Simulation summary

Formula & System & Method & Remark & Result \\
\hline
non-crystalline HfO$_{2}$ with 6.7 surface OH groups per square nanometer & reaction Hf(NMe2)4 → HfC8H24N4(H)* (in which the surface's O-H bond parts, with what it took from the surface in brackets; Hf(NMe2)4 = tetrakis(dimethylamido)hafnium) at a full inhibitor layer of octylphosphonic acid (bound by OctPO3H2 + OH* → PC8H17O3* + H* + H2O; 5.0 per nm²), less one molecule per cell,, 1.19 nm² supercell, gas pressure 10 Pa & transition-state theory on rev-vdW-DF2//r²SCAN+rVV10 & not checked against measurements; from a constrained structure, not a true saddle; one patch of a glass that a learned potential made; the reference layer relaxed to a lower form; with estimated vibrations & Arrhenius activation energy of the reaction from the adsorbed state at 250 °C 3.98 eV; log10 of the rate constant from the adsorbed state in s⁻¹ at 250 °C -28.5; log10 of the reactive sticking coefficient at 250 °C -42.2 \\
pristine Ru(0001) & reaction Hf(MeCp)2Me2 → C14H19Hf* + H* (by C-H scission; Hf(MeCp)2Me2 = dimethylbis(methylcyclopentadienyl)hafnium) at a full inhibitor layer of (dimethylamino)trimethylsilane (bound by SiMe3(NMe2) → SiC5H14N* + ½ H2; 1.9 per nm²), 1.57 nm² supercell, gas pressure 10 Pa & transition-state theory on r²SCAN+rVV10 & not checked against measurements; the inhibitors move aside, over an unknown barrier; with estimated vibrations & Arrhenius activation energy of the reaction from the adsorbed state at 250 °C 0.97 eV; log10 of the prefactor of the reaction from the adsorbed state in s⁻¹ at 250 °C 11.2; log10 of the rate constant from the adsorbed state in s⁻¹ at 250 °C 1.9; log10 of the reverse rate constant in s⁻¹ at 250 °C 6.0; log10 of the reactive sticking coefficient at 250 °C -10.4 \\
hydrogen-terminated silicon (110) surface with one H atom on each topmost Si & reaction Si-H* + Ge2H6 → Si-GeH3* + GeH4, 1.25 nm² supercell, gas pressure 10 Pa & transition-state theory on ωB97M-V//r²SCAN+rVV10 & r2SCAN+rVV10 missed its lab check on sticking probabilities; a lower path may exist; with estimated vibrations & Arrhenius activation energy of the reaction from the adsorbed state at 250 °C 2.78 eV; log10 of the rate constant from the adsorbed state in s⁻¹ at 250 °C -14.7; log10 of the reactive sticking coefficient at 250 °C -28.0 \\
amorphous WO3 with 4.1 OH per nm² (a model of tungsten's native oxide) & reaction C4H10O3P* + H2O → BuPO3H2 + OH* at a full inhibitor layer of butylphosphonic acid (bound by BuPO3H2 + OH* → PC4H10O3* + H2O; 1.4 per nm²), 1.46 nm² cell, gas at 10 Pa & transition-state theory on rev-vdW-DF2//r²SCAN+rVV10 & r2SCAN+rVV10 missed its lab check on layers' densities and losses; an approximate top, which may be no true saddle; an unconfirmed saddle; one patch of a glass that a learned potential made; with estimated vibrations & Arrhenius activation energy of the reaction from the adsorbed state at 250 °C 1.97 eV; log10 of the rate constant from the adsorbed state in s⁻¹ at 250 °C -3.8; log10 of the reverse rate constant in s⁻¹ at 250 °C 0.3; log10 of the reactive sticking coefficient at 250 °C -15.4 \\
pristine W(110) & reaction [C4H9S]* + HfCl4 → Cl* + [C4H9S]HfCl3* at a full inhibitor layer of butanethiol (bound by BuSH → C4H9S* + ½ H2; 6.1 per nm²), less one molecule per cell,, 1.48 nm² supercell, gas pressure 10 Pa & transition-state theory on r²SCAN+rVV10 & not checked against measurements; from a constrained structure, not a true saddle; the reference layer relaxed to a lower form; the top may be a constrained point on the way into the layer; with estimated vibrations & Arrhenius activation energy of the reaction from the adsorbed state at 250 °C 0.64 eV; log10 of the prefactor of the reaction from the adsorbed state in s⁻¹ at 250 °C 11.6; log10 of the rate constant from the adsorbed state in s⁻¹ at 250 °C 5.4; log10 of the reverse rate constant in s⁻¹ at 250 °C -1.1; base-10 logarithm of the per-site forward rate in s⁻¹ at 250 °C, assuming no reverse reaction -3.8 \\
bare cubic-phase TaN(100) with a distortion & reaction [C2H3O2]* + MoO2Cl2 → Cl* + [C2H3O2]MoO2Cl* at a full inhibitor layer of acetic acid (bound by AcOH → C2H3O2* + ½ H2; 5.2 per nm²), 1.54 nm² supercell, gas pressure 10 Pa & transition-state theory on optB88-vdW//r²SCAN+rVV10 & not checked against measurements; an unconfirmed saddle; the adsorbed precursor is ionized, so this holds only at about one per cell; the ideal slab's distortion is peculiar to this cell; with estimated vibrations & Arrhenius activation energy of the reaction from the adsorbed state at 400 °C 1.11 eV; log10 of the rate constant from the adsorbed state in s⁻¹ at 400 °C 2.4; base-10 logarithm of the per-site forward rate in s⁻¹ at 400 °C, assuming no reverse reaction -3.2 \\
clean TiN(100) & reaction C5H9O2* + H2 → tBuCOOH + H* at a full inhibitor layer of pivalic acid (bound by tBuCOOH → C5H9O2* + ½ H2; 3.9 per nm²), 1.78 nm² supercell, gas pressure 10 Pa & transition-state theory on optB88-vdW//r²SCAN+rVV10 & r2SCAN+rVV10 missed its lab check on layers' densities and losses; a higher saddle may lie on the way; the reference surface relaxed to a lower form & Arrhenius activation energy of the reaction from the adsorbed state at 250 °C 1.97 eV; log10 of the rate constant from the adsorbed state in s⁻¹ at 250 °C -7.1; log10 of the reverse rate constant in s⁻¹ at 250 °C 12.8; log10 of the reactive sticking coefficient at 250 °C -20.4 \\
amorphous Si2N2O with 1.7 NH2, 3.4 OH and 3.4 NH per nm² & reaction O-H* + Hf(MeCp)2Me(OMe) → O-Hf(MeCp)2Me* + MeOH (Hf(MeCp)2Me(OMe) = methoxo(methyl)bis(methylcyclopentadienyl)hafnium), 1.18 nm² cell, gas at 10 Pa & transition-state theory on rev-vdW-DF2//r²SCAN+rVV10 & this method missed its lab check on sticking probabilities; its edge-sharing tetrahedra may be unusually reactive; one patch of a glass that a learned potential made; the slab has a lower form & Arrhenius activation energy of the reaction from the adsorbed state at 250 °C 0.58 eV; log10 of the rate constant from the adsorbed state in s⁻¹ at 250 °C 5.5; log10 of the reactive sticking coefficient at 250 °C -4.8 \\